Computed values

Compound & Symmetry & Case & Method & Remark & Result \\
\hline
Sc$_2$PTe$_2$ & R$\bar{3}$m & two-dimensional (2D) nanosheet, 1-layer & r2SCAN-L & - & density of states within about 0.2 eV of the Fermi energy 0.497 states/eV per atom \\
ZnMoNbTi & P4mm & - & r2SCAN & - & density of states within about 0.2 eV of the Fermi energy 0.815 states/eV per atom; average Fermi velocity 2.868 10⁵ m/s \\
Sc5Ru4Pt & P4/mmm & (101) surface, 12.5 Å film & HSE06 & - & density of states within about 0.2 eV of the Fermi energy 0.444 states/eV per atom \\
BaCoSi2 & Pmmn & (100) surface, 9.7 Å film & r2SCAN & - & density of states within about 0.2 eV of the Fermi energy 0.706 states/eV per atom \\
(100) Zr$_6$MoRh surface & I4/mmm & 4.6 Å film & HSE06 & - & density of states within about 0.2 eV of the Fermi energy 0.917 states/eV per atom \\
MoTaSi & Ima2 & - & HSE06 & - & density of states within about 0.2 eV of the Fermi energy 0.502 states/eV per atom \\
Ti4CoAl3 & Cm & - & r2SCAN+rVV10 & - & density of states within about 0.2 eV of the Fermi energy 0.874 states/eV per atom \\
ScY$_4$Se$_4$ & I4/m & (110) face, slab thickness = 18.5 Å & r2SCAN & - & density of states within about 0.2 eV of the Fermi energy 0.760 states/eV per atom \\
Al$_6$Cu$_5$Rh & Cmmm & (010) face, slab thickness = 6.3 Å & HSE06 & doubtful & density of states within about 0.2 eV of the Fermi energy 0.227 states/eV per atom \\
NiSr$_2$Ge$_2$ & C2/m & (010) face, slab thickness = 6.4 Å & SG4 & - & density of states within about 0.2 eV of the Fermi energy 0.820 states/eV per atom \\
BiSnAg$_2$Au$_2$ & I4mm & (100) face, slab thickness = 6.2 Å & PBEsol & doubtful & density of states within about 0.2 eV of the Fermi energy 0.261 states/eV per atom \\
FeSeO & P2$_1$/c & (010) face, slab thickness = 10.3 Å & PBEsol & - & density of states within about 0.2 eV of the Fermi energy 0.803 states/eV per atom; spin polarisation of the electronic states near the Fermi level -39.76 %; maximum spin magnetic moment on a single atom 2.744 μB \\
PdIr$_2$Ti$_3$ & P4/mmm & - & HSE06 & - & density of states within about 0.2 eV of the Fermi energy 0.770 states/eV per atom \\
Sn$_2$Ir$_2$Ca & P4/nmm & (110) face, slab thickness = 8.7 Å & r2SCAN+rVV10 & - & density of states within about 0.2 eV of the Fermi energy 0.515 states/eV per atom \\
VWMoRu & F-43m & (110) surface, 8.7 Å film & MS1 & - & density of states within about 0.2 eV of the Fermi energy 0.838 states/eV per atom \\
TaRu3Ge2 & P4/mmm & - & PBEsol & - & density of states within about 0.2 eV of the Fermi energy 0.569 states/eV per atom; arithmetic mean of the Voigt and Reuss shear moduli 87.17 GPa; E$_{Hill}$ 234.6 GPa; second-order elastic constant C$_{11}$ 389.7 GPa; second-order elastic constant C$_{12}$ 161.5 GPa; second-order elastic constant C$_{13}$ 200.8 GPa \\
WPt2 & Cmcm & - & MVS & - & density of states within about 0.2 eV of the Fermi energy 0.400 states/eV per atom \\
Sn$_6$PdBa$_2$ & P$\bar{3}$m1 & - & PBEsol & - & density of states within about 0.2 eV of the Fermi energy 0.405 states/eV per atom; arithmetic mean of the Voigt and Reuss shear moduli 25.53 GPa; E$_{Hill}$ 64.19 GPa; second-order elastic constant C$_{11}$ 70.40 GPa; second-order elastic constant C$_{12}$ 21.88 GPa; second-order elastic constant C$_{13}$ 31.80 GPa \\
Nb$_3$Ti$_7$ & - & (100)-oriented slab, thickness: approx. 13 Å, indexing: ordered cell, substitution: Ta for outermost Ti & PBEsol & - & density of states within about 0.2 eV of the Fermi energy 1.683 states/eV per atom \\
Mo$_2$Nb & P$\bar{3}$m1 & - & r2SCAN & - & density of states within about 0.2 eV of the Fermi energy 0.544 states/eV per atom \\
Bi$_2$Sc$_4$O & I4/mmm & - & HSE06 & - & density of states within about 0.2 eV of the Fermi energy 0.533 states/eV per atom \\
SrTiSn3 & P63/mmc & (11-20) surface, 10.4 Å film & PBEsol & - & density of states within about 0.2 eV of the Fermi energy 0.759 states/eV per atom \\
YRhPO & P4/nmm & (100) surface, 7.8 Å film & LDA & - & density of states within about 0.2 eV of the Fermi energy 0.234 states/eV per atom \\
Cu$_3$Pt$_3$Ti$_2$ & R32 & (10$\bar{1}$0) face, slab thickness = 4.0 Å & r2SCAN & - & density of states within about 0.2 eV of the Fermi energy 0.671 states/eV per atom \\
Ga$_5$Cu$_2$Ba & Immm & (010) face, slab thickness = 10.6 Å & r2SCAN & - & density of states within about 0.2 eV of the Fermi energy 0.311 states/eV per atom \\
Al$_3$PtRu$_2$ & Cmmm & (100) face, slab thickness = 8.4 Å & optPBE-vdW & - & density of states within about 0.2 eV of the Fermi energy 0.590 states/eV per atom \\
RhMg$_2$ & Cmcm & - & HISS & - & density of states within about 0.2 eV of the Fermi energy 0.220 states/eV per atom \\
Al$_3$Cu$_4$Ir$_3$ & P2/m & (100) face, slab thickness = 11.3 Å & r2SCAN & - & density of states within about 0.2 eV of the Fermi energy 0.431 states/eV per atom \\
Au$_3$Sb$_2$ & R$\bar{3}$m & (11$\bar{2}$0) face, slab thickness = 4.0 Å & LDA & - & density of states within about 0.2 eV of the Fermi energy 0.490 states/eV per atom \\
Pt$_2$Ir & P$\bar{3}$m1 & - & PBEsol & - & density of states within about 0.2 eV of the Fermi energy 1.490 states/eV per atom; average Fermi velocity 4.002 10⁵ m/s \\
La2Rh2Pd & P4/mbm & (101) surface, 12.0 Å film & HSE06 & - & density of states within about 0.2 eV of the Fermi energy 0.283 states/eV per atom \\
Zr2TiGa2 & P4/mbm & (101) surface, 11.6 Å film & PBEsol & - & density of states within about 0.2 eV of the Fermi energy 1.088 states/eV per atom; spin polarisation of the electronic states near the Fermi level -3.75 %; maximum spin magnetic moment on a single atom 0.502 μB \\